compound, symmetry, functional, remark, result
Cs2CaCd2Te4, C2/m, r²SCAN+D3(BJ)-ATM, without LO-TO splitting, maximum zone-center phonon frequency (no LO-TO splitting) 193 cm⁻¹
Cd2Mn5Te7, R3m, HSE06, not the ground state, maximum local spin moment 4.706 μ_B